Simulation summary

| formula | system | functional | remark | result |
|---|---|---|---|---|
| interstitial O near the a-HfO2/a-InGaZn4O7 interface | depth of 1.2 Å in amorphous HfO2 from interface 1, 2 O neighbor(s) in charge state +2, 2 Hf and 1 Zn neighbor(s) in charge state -2 | r2SCAN meta-GGA | one site in one model; one charge is only metastable; the glass itself may hold the carrier; the defect moves or rebonds away from this site; its depth differs with its charge; the same calculation in HSE06 missed its lab check | E(+2/0) − EV, with EV of amorphous InGaZn4O7 0.11 eV |
| gaseous TeEtF | name: ethylfluorotellurium | ωB97X-D3(BJ) | - | ZPVE 1.840 eV |
| a Si dangling bond (backed by three N) with As in place of the Si near the interface of SiO2 on Si3N4 | 2.0 Å into the amorphous Si3N4 from interface 1 | HISS | one site in one model; shallow levels aren't counted; the defect moves or rebonds away from this site | equilibrium charge state for EF = E_VBM of a-Si3N4 0.00 e; charge state of lowest formation energy at the conduction band minimum of amorphous Si3N4 -2 e |
| asymmetric 90° grain boundary (0 0 -1)/(2 -1 0) in D022 Al3Ti | - | r2SCAN + Landauer transport | this method missed its lab check on pure metals' clean boundaries | Sharvin-corrected specific resistance 3.06 fΩ m²; average electron reflection coefficient, incident from the (0 0 -1) grain 59.8 %; average electron reflection coefficient, incident from the (2 -1 0) grain 62.1 %; ballistic Landauer conductance per unit area 0.1990 ×10¹⁵ S/m² |